Calculated properties

Crystal & Functional & Minimum adatom–Ir distance at the TS of the lowest-barrier hop [Å] & Adatom z coordinate at the saddle point of the easiest hop, with the clean surface's topmost atom at z = 0 [Å] & Bader charge at the saddle point of the lowest-barrier hop [e] & Magnitude of the adatom's Hirshfeld magnetic moment (spin only) at the easiest hop's transition state [Bohr magnetons] \\
\hline
single Fe atom adsorbed on Ir(111) & r2SCAN+rVV10 & 2.36 & 1.88 & 0.66 & 3.51 \\